Computed values

Crystal & Symmetry & Theory & Result \\
\hline
ordered LiMg$_{0.25}$Cd$_{0.75}$ & P-4m2 & r2SCAN & d$_{NN}$(Li–Cd) 2.86 Å; d$_{NN}$(Li–Li) 2.86 Å; d$_{NN}$(Mg–Cd) 2.91 Å \\
Li$_{2}$EuYF$_{8}$ & I-4 & r2SCAN & d$_{NN}$(Li–F) 1.89 Å; d$_{NN}$(Y–F) 2.25 Å; d$_{NN}$(Eu–F) 2.30 Å \\